compound & symmetry & theory & result \\
\hline
Y6InBiC2 & Fm-3m, No. 225 & MACE-MPA-0 (machine-learned potential) & volume 23.5 Å³ per atom \\
PbCdSnS3 & P3m1, No. 156 & r2SCAN & formation energy -0.60 eV per atom \\